DFT results

vacuum-separated Hf0.5Zr0.5O2 (010) slab containing 6 cation planes and constructed from the antipolar orthorhombic structure (space group Pbca), -1.5% equibiaxial strain, adsorbate-free, plane-by-plane Hf/Zr alternation, hkl relative to a 10.0 × 5.2 × 5.1 Å cell by r²SCAN+rVV10 (remark: not checked against measurements) -> cation Bader charge averaged over cation layer 1 (layer 1 at the face with the higher vacuum level) 2.58 e, cation Bader charge averaged over cation layer 2 (layer 1 at the face with the higher vacuum level) 2.66 e, cation Bader charge averaged over cation layer 3 (layer 1 at the face with the higher vacuum level) 2.66 e, cation Bader charge averaged over cation layer 4 (layer 1 at the face with the higher vacuum level) 2.66 e, cation Bader charge averaged over cation layer 5 (layer 1 at the face with the higher vacuum level) 2.66 e, cation Bader charge averaged over cation layer 6 (layer 1 at the face with the higher vacuum level) 2.58 e
a free-standing (010) film of 6 cation layers cut from polar orthorhombic (Pca21) ZrO2, polar axis c, with 2 × (O replaced by 2 F) on each face per 27 Å² cell by r²SCAN+rVV10 (remark: not checked against measurements; it may have no barrier to the lower form; only metastable) -> cation Bader charge averaged over cation layer 1 (layer 1 at the face with the higher vacuum level) 2.75 e, cation Bader charge averaged over cation layer 2 (layer 1 at the face with the higher vacuum level) 2.68 e, cation Bader charge averaged over cation layer 3 (layer 1 at the face with the higher vacuum level) 2.68 e, cation Bader charge averaged over cation layer 4 (layer 1 at the face with the higher vacuum level) 2.68 e, cation Bader charge averaged over cation layer 5 (layer 1 at the face with the higher vacuum level) 2.69 e, cation Bader charge averaged over cation layer 6 (layer 1 at the face with the higher vacuum level) 2.78 e
a free-standing (001) film of 8 cation layers cut from tetragonal (P42/nmc) HfO2, indexed on a 3.6 × 3.6 × 5.2 Å cell, in-plane lattice relaxed, with areas as cut, bare by r²SCAN+rVV10 (remark: not checked against measurements; the film left that phase as it relaxed, and what it became depends on the search) -> mean Bader charge of the cations in cation layer 1, counted inward from the surface and averaged over the two faces 2.60 e, mean Bader charge of the cations in cation layer 2, counted inward from the surface and averaged over the two faces 2.64 e, mean Bader charge of the cations in cation layer 3, counted inward from the surface and averaged over the two faces 2.65 e, mean Bader charge of the cations in cation layer 4, counted inward from the surface and averaged over the two faces 2.65 e